{"formula": "Ti(HCl)CpNCl2 adsorbed on N/Ti-terminated TiN(100)", "xc": "rev-vdW-DF2", "remark": "some starts fell apart, so it may be short-lived", "shortest bond from adsorbate Ti to surface N [Å]": 2.02, "shortest bond from adsorbate Ti to surface Ti [Å]": 2.77, "shortest bond from adsorbate C to surface Ti [Å]": 2.43, "shortest bond from adsorbate Cl to surface Ti [Å]": 2.48, "shortest bond from adsorbate N to surface Ti [Å]": 1.85, "Ti-C bond length within the adsorbate [Å]": 2.57}